Computed values

formula	system	functional	remark	result
a-SiO<sub>2</sub> with an OH site density of 4.1 sites/nm²	reaction O-H* + MoO2Cl2 → O-MoO2Cl* + HCl at a full inhibitor layer of ethanol (bound by EtOH + OH* → C2H5O* + H2O; 3.4 per nm²), less one molecule per cell,, lateral cell area: 1.45 nm²	r2SCAN+rVV10	not checked against measurements; one patch of a glass that a learned potential made; the slab has a lower form	transition-state energy (relative to the separated reactants) -0.04 eV; activation barrier (from the adsorbed state) 0.68 eV; reaction energy (from the separated reactants to the adsorbed products) -0.50 eV; reaction energy (from the separated reactants to the separated products) -0.08 eV
bare Ru(0001)	reaction [C2H3O2]* + MoCl5 → Cl* + [C2H3O2]MoCl4* at a full inhibitor layer of acetic acid (bound by AcOH → C2H3O2* + ½ H2; 7.6 per nm²), 1.57 nm² cell	rev-vdW-DF2//r2SCAN+rVV10	not checked against measurements	transition-state energy (relative to the separated reactants) 1.15 eV; reaction energy (from the separated reactants to the adsorbed products) 0.27 eV